Computed values

crystal, case, theory, remark, "base-10 logarithm of the transition-state-theory rate (per second) for metal-bound H to hydroxyl conversion over the lowest barrier, q = -1, 100 °C"
"hydrogen interstitial (H_i) in low-density amorphous InGaZnO4, density 5.53 g/cc", mean over sites, HSE06 (relaxed in HSE06) + transition-state theory with r2SCAN prefactors, a learned potential made the glass; not checked against measurements; only 11 of 32 sites gave a value; in r2SCAN it would probably ionise first at some sites; a larger cell would probably lower r2SCAN's barrier at some sites, -0.4